Computed values

the reaction RuF5* → RuF4* + F* on Ru/Si-terminated CsCl-type RuSi(110) precovered with 14.4 Si per nm², 0.97 nm² cell by rev-vdW-DF2 (remark: this method missed its lab check on clean surfaces' barriers; no saddle was found on the path; further bonds break past the saddle) → energy of the proposed path's top relative to the gas-phase reactant -5.27 eV
hydroxylated anatase TiO2(001), with 4.7 terminal OH per nm², reaction OH* + MeOH → OMe* + H2O (surface group's replacement), 1.28 nm² cell by HSE06-D3(BJ)//r2SCAN+rVV10 (remark: not checked against measurements) → activation barrier (from the adsorbed state) 0.63 eV, transition-state energy (relative to the separated reactants) -0.19 eV, reverse barrier (from the adsorbed products) 0.24 eV, overall barrier (largest rise from any state to a later one, desorption included) 0.63 eV
Be_W substitutional defect in amorphous W50Si20N30, unweighted average over sites by r²SCAN (remark: not checked against measurements; a learned potential made the glass) → substitution energy (against bulk Be and bulk W) 0.14 eV
cubic Al3InAs4 in #215, Ir(In) center, chemically ordered alloy by HSE06 (remark: spin-orbit coupling matters here, and is left out; less sure for a partly filled d or f shell; a charge may not be stable) → transition level above valence band (+2/+1) 0.19 eV, transition level below conduction band (+2/+1) 1.96 eV, transition level above valence band (-1/-3) 2.12 eV, transition level below conduction band (-1/-3) 0.03 eV
chlorinated monoclinic HfO2(-111), with 2.3 terminal Cl and 6.9 bridging Cl per nm², O atom (bonded to H and C; donating an H bond to Cl) of intact adsorbed HCOOH, coverage 0.76 per nm² by PBEsol ΔSCF on r2SCAN+rVV10 geometries (remark: its lab check passed, but had no case like this) → core-level O 1s binding energy (from the vacuum level of the adsorbate-free surface, calibrated to one measured line) 540.03 eV, core-level O 1s binding-energy shift (relative to the substrate's own line) 2.97 eV
substitutional Hf on the Si site near the Si(001) surface covered with HfO2, 1.3 Å into the Si from interface 2, the lower (001) face of Si against HfO2, at a site bonded to 4 Si by HISS (remark: one site in one model; shallow levels aren't counted; includes a wider rearrangement of the stack; its depth differs with its charge) → stable charge with the Fermi level at the VBM of Si 2 e, stable charge with the Fermi level at the CBM of Si -2 e
(111)-oriented Si with 100% of its top-layer atoms carrying one OH apiece, etch step (*Si)3Si(OH) + HF(g) + HF(g) → (*Si)3SiF + HF(g) + H2O(g) (HF replacing OH, with a second HF as the proton's relay), in-plane cell area of 1.15 nm² by r2SCAN+rVV10 (remark: this method missed its lab check on barriers; a higher saddle may lie on the way) → activation barrier (from the adsorbed state) 1.04 eV, transition-state energy (relative to the separated reactants) -0.66 eV, reverse barrier (from the adsorbed products) 1.09 eV, overall barrier (largest rise from any state to a later one, desorption included) 1.44 eV
cubic Y2O3 in Ia-3, Ge on Y's site, on the Y site with 6 O neighbours at a mean 2.28 Å, net spin 0 μB at charge -1 and 1 μB at charge -2, in a metastable form at charge -1 by HSE06 (remark: from an extrapolated curve; such values missed their lab check) → relaxation energy (charge -2, from the geometry of charge -1) 1.62 eV